## Ag5In in P-6m2
optPBE-vdW results
volume: 19.2 Å³ per atom

## HfZr2CN2 in Imm2
r2SCAN+rVV10 results
volume: 12.2 Å³ per atom

## hexagonal SnLu4C2P in P-6m2
PET-OMat-S (machine-learned potential) results
volume: 19.6 Å³ per atom

## orthorhombic ZnNiRhAl in Imm2
HISS results
volume: 12.4 Å³ per atom

## monoclinic Hg4CdSSeTe3 in Cm
SevenNet-0 (machine-learned potential) results
volume: 33.4 Å³ per atom

## monoclinic InZrHfMg in P2/m
DFT (PBEsol) results
volume: 20.9 Å³ per atom

## Mg2Zn2STe3 in Pmm2
DFT (PBEsol) results
volume: 27.8 Å³ per atom

## tetragonal Al3Co2Ag in P4/mmm
PET-OMat-S (machine-learned potential) results
volume: 13.3 Å³ per atom

## monoclinic MgSr2B2S6 in C2/m
PET-MAD-S 1.6 (machine-learned potential) results
volume: 21.1 Å³ per atom

## orthorhombic ordered InAs0.4Sb0.6 in Imm2
r2SCAN meta-GGA results
volume: 32.4 Å³ per atom

## Nb2W in I4/mmm
HSE06 hybrid DFT results
volume: 17.0 Å³ per atom

## AgLi2LaP2 in P-3m1, +1.5% uniaxial strain along [0001]
DFT (PBEsol) results
volume: 17.6 Å³ per atom